Calculated properties

Q: What does TASK give for V_O near the Al2O3/GaN(0001) interface (2.7 Å into the amorphous Al2O3 from interface 1, the Ga face, (0001), of GaN against Al2O3, at a site bonded to 3 Al) (remark: one site in one model; one charge is only metastable; includes a wider rearrangement of the stack; a nearby site is lower; a lower state of another sort isn't counted; not converged with the cell's size; a lower structure may be missing; the same calculation in HSE06 missed its lab check)?
A: The (+2/0) charge transition level above the VBM of GaN is 3.13 eV.

Q: What does r2SCAN meta-GGA give for an O atom (bonded to 1 In, 1 Ga and 2 Zn; 2.62 Å from the defect) at interstitial H (charge -1; as H on metal; nearest metals Zn at 1.7 Å, Zn at 1.8 Å, Ga at 2.2 Å, Zn at 2.9 Å and Zn at 3.1 Å) in amorphous In-Ga-Zn oxide (In:Ga:Zn = 1:1:2) (remark: such values missed their lab check; a learned potential made the glass; usually not the lowest form at this charge; includes a lasting rearrangement of the glass)?
A: The ¹⁷O quadrupolar coupling constant C_Q is 3.38 MHz and the quadrupole asymmetry parameter η is 0.20.